First-principles data

transition-state theory on HSE06-D3(BJ)//r2SCAN+rVV10 predicts that 1,2,4-triazole adsorbed on methylated amorphous SiO2 (a model of SiOCH), with 2.8 Si-CH3 and 1.4 OH per nm² (1.45 nm² cell) (remark: not checked against measurements; one patch of a glass that a learned potential made; the slab may have a lower form) has an Arrhenius desorption activation energy of the intact molecule at 250 °C of 0.94 eV, a base-10 logarithm of the rate constant for desorption of the intact molecule in s⁻¹ at 150 °C of 6.0, a base-10 logarithm of the rate constant for desorption of the intact molecule in s⁻¹ at 250 °C of 8.2, a base-10 logarithm of the rate constant for desorption of the intact molecule in s⁻¹ at 350 °C of 9.6 and a base-10 logarithm of the rate constant for desorption of the intact molecule in s⁻¹ at 450 °C of 10.7.
DD-PBE0 predicts that O vacancy in low-density a-InGaZnO4 (density 5.53 g/cm³) (N = 168 atoms, sample 5, E_F − E_CBM = 0, with respect to ½O2) (remark: a learned potential made the glass; not checked against measurements) has a site-minimum formation energy, charge 0 of 2.64 eV.
r2SCAN+rVV10 gives polar o-HfO2 with 12.5% of the cations replaced by La and 3.12% of the O sites left vacant as compensation (stress-free, single Hf28La4O62 special quasirandom structure, collective polarization reversal through the Pbcm intermediate with oxygen crossing the cation planes) (remark: not checked against measurements; includes an atom's hop to another site) a ΔE_sw (switching barrier) of 184.9 meV per formula unit, an energy of the polarization-reversed state with respect to the starting state, for a fixed dopant arrangement of 55.2 meV per formula unit and a spontaneous polarisation along c, taken as half the switched charge of 74.2 μC cm⁻².
r2SCAN+rVV10 predicts that a single Mo adatom on one layer of pseudomorphic Ru on Rh(111) (remark: not checked against measurements; the program warned about an electronic state; the slab's magnetism may be an artefact; the added element's arrangement is assumed) has a lowest-barrier direction's hop activation energy of 0.500 eV.
RPBE//rev-vdW-DF2 predicts that the elementary step CH3CHNCH3* + * → CH3CNCH3* + H* on Ru(10-11) (remark: not checked against measurements) has a surface reaction energy ΔE, each adsorbate in its own cell of -0.69 eV.
r2SCAN-D4//PBE0-D3(BJ) gives the gas-phase reaction YCp2H → YCp2 + H (remark: not checked against measurements) a bond dissociation enthalpy, ΔH_298 of 303.3 kJ mol⁻¹.
transition-state theory with Eckart tunneling on r2SCAN-D4//ωB97X-D3(BJ) predicts that the gas-phase oxidative addition Pt(acac)2 + NH3 → PtH(acac)2(NH2) (acac: acetylacetonate) (remark: the same calculation in ωB97M-V missed its lab check on rates; may be far slower at low pressure) has a log10 k at 100 °C (high-pressure limit, k in cm³ molecule⁻¹ s⁻¹) of -33.1, a log10 k at 200 °C (high-pressure limit, k in cm³ molecule⁻¹ s⁻¹) of -28.9, a log10 k at 300 °C (high-pressure limit, k in cm³ molecule⁻¹ s⁻¹) of -26.0 and a log10 k at 400 °C (high-pressure limit, k in cm³ molecule⁻¹ s⁻¹) of -24.0.
scalar-relativistic ωB97M-V predicts that an isolated pair of neutral Sc and Tl atoms (lowest electronic state found, relative to the separate atoms) (remark: not checked against measurements) has an interaction potential at an internuclear distance of 0.7 Å of 747.7 eV, an interaction potential at an internuclear distance of 0.8 Å of 448.9 eV and an interaction potential at an internuclear distance of 0.9 Å of 281.6 eV.